{"compound": "(2×2) reconstruction of clean GaAs(111)A", "system": "neutral S atom on As's site, 1.66 nm² surface cell", "method": "rev-vdW-DF2//r²SCAN+rVV10", "remark": "r2SCAN+rVV10 missed its lab check; includes a rearrangement of the surface; may include the trapping of the dopant's carrier", "segregation energy from the sixth atomic layer to the second atomic layer (a fourfold site) (negative if favourable) [eV]": -0.05}
{"compound": "(2×2) reconstruction of clean GaAs(111)A", "system": "neutral Bi atom on As's site, 1.66 nm² surface cell", "method": "ωB97M-V//r²SCAN+rVV10", "remark": "r2SCAN+rVV10 missed its lab check", "segregation energy from the sixth atomic layer to the second atomic layer (a fourfold site) (negative if favourable) [eV]": -0.36, "segregation energy from the sixth atomic layer to the second atomic layer (a threefold site) (negative if favourable) [eV]": -0.57, "segregation energy from the sixth atomic layer to the fourth atomic layer (negative if favourable) [eV]": -0.10}